DFT results

Crystal & Space group & Method & Formation energy from the elements [eV per atom] \\
\hline
KCuThS3 & Cmcm & HSEsol & -1.66 \\